According to GFN1-xTB (tight binding), Mo2 S1 Se7 Ti2 [P3m1] (remark: doubtful: it relaxed to a cell whose proportions differ from the given one's by over 8%) has a V/N of 19.5 Å³ per atom.